Simulation summary

harmonic transition-state theory on r2SCAN+rVV10//rev-vdW-DF2 run on reaction Ir(hfac)(CO)2* → Ir(CF3C(O)CC(CF3)O)(CO)2* + H* on Ir(211), hfac: hexafluoroacetylacetonate (remark: the same calculation in rev-vdW-DF2 missed its lab check on barriers) finished: base-10 logarithm of the forward reaction rate constant in s⁻¹ at 200 °C = -1.8, base-10 logarithm of the forward reaction rate constant in s⁻¹ at 300 °C = 0.9, base-10 logarithm of the forward reaction rate constant in s⁻¹ at 400 °C = 2.8, log10 of the reverse rate coefficient in s⁻¹ per surface site at 300 °C, for unit coverages of the reacting species = -1.6, log10 of the reaction probability per incident gas molecule at 300 °C = 0.0
r2SCAN meta-GGA run on Ni at the Σ5 symmetric tilt grain boundary on the (210) plane with [001] tilt axis in fcc Rh, one solute atom per 0.81 nm² (remark: this method missed its lab check) finished: segregation energy at the preferred site with respect to the substitutional position in bulk Rh (negative = exothermic) = -0.19 eV
r2SCAN-D4/SMD//B3LYP-D4 with no outer waters run on aqueous ligand exchange [Ga(H2O)6]³⁺ + C2O4²⁻ → [Ga(C2O4)(H2O)4]⁺ + 2 H2O, ligand, in any protonation state: oxalate (remark: the same calculation in ωB97M-V/SMD missed its lab check; the method's mean absolute error on like measurements is 8.8 log units) finished: common logarithm of the equilibrium binding constant at 25 °C = 24.3
r2SCAN meta-GGA run on low-density amorphous InGaZnO4 (5.53 g/cm³), O atom (bonded to 2 In, 1 Ga and 1 Zn; 2.63 Å from the defect) at an O vacancy holding one H (charge -1; as H on metal; the missing O was bonded to 1 In, 1 Ga and 1 Zn; nearest metals Zn at 1.8 Å, In at 2.4 Å, Ga at 2.8 Å, In at 2.9 Å and Zn at 3.0 Å) (remark: not checked against measurements; a learned potential made the glass; metals trap two of the electrons, and in HSE06 such forms are almost never as stable as charge +1; includes a lasting rearrangement of the glass; without the cell's charged background, about 0.2 eV higher per unit of positive charge; with the core hole its sign may differ) finished: ΔE_B(O 1s, initial state) with respect to the pristine-film O average = 0.24 eV, O 1s binding energy shift in the initial-state approximation, relative to the same atom without the defect = -0.03 eV